{"formula": "rhombohedral LaAlO3", "sg": "R-3c", "case": "Mg on Al's site next to Mg on Al's site", "xc": "HSE06 hybrid DFT", "remark": "the host may rearrange around Mg_Al–Mg_Al(+2); a level of Mg_Al–Mg_Al may be missing; shallow levels aren't counted", "highest thermodynamically stable charge state [e]": 2}